Simulation summary

| crystal | symmetry | measured | functional | E_f [eV per atom] |
|---|---|---|---|---|
| Nb2PtTi5 | I4/mmm, #139 | - | r²SCAN | -0.26 |
| γ-uranium(VI) oxide | I4_1/amd, #141 | UO3 (phase not stated): formation enthalpy -294 kcal/mol (298 K) | r²SCAN | -3.21 |
| K2PbO2 | P-1 | - | r²SCAN | -1.41 |
| C6Ca3F2MnNa6O18 | P1, #1 | - | r2SCAN+U | -2.30 |
| EuKPSe4 | P2_1/m, #11 | - | r2SCAN+rVV10 | -1.16 |
| Ga4NiSr | Cmcm, #63 | - | r²SCAN | -0.40 |
| Nb3VMo8 | Immm | - | r²SCAN | -0.11 |
| Br5FeKLi | C2/c, #15 | - | r2SCAN+U+rVV10 | -1.23 |
| Ca2Ga4Pd3Si | P-4m2, #115 | - | r²SCAN | -0.65 |
| La2MnC4 | Ibam | - | r²SCAN | -0.26 |
| CrIn2O8Pu | Cmmm, #65 | - | r2SCAN+U | -2.11 |
| CoNb2Pd | P4/mmm, #123 | - | r²SCAN | -0.20 |
| Bi5CoFe4O15 | P1, #1 | - | r2SCAN+U | -1.48 |
| Ca2P3Pd4 | I-4m2, #119 | - | r²SCAN | -0.98 |
| Pd2Pt2Zn | Immm, #71 | - | r²SCAN | -0.27 |
| Na2BaSnTe4 | I-42m | - | r2SCAN+rVV10 | -1.06 |
| Rb2CaNp3O12 | C2/m | - | r²SCAN | -2.77 |
| Bi2CoO6Ti | R3, #146 | - | r2SCAN+U | -1.93 |
| I6K2NaSc | R3, #146 | - | r2SCAN+rVV10 | -1.52 |
| Fe2Mg3O12Si3 | Ia-3d, #230 | - | r2SCAN+U | -2.72 |
| Ba2Sn7 | R-3m | - | r²SCAN | -0.29 |
| Ca2GaZn5 | Cmcm, #63 | - | r²SCAN | -0.32 |
| Y3ZrRh4 | P4/mmm | - | r²SCAN | -0.87 |
| C16H14N2O | P-1, #2 | - | r2SCAN+rVV10 | -0.07 |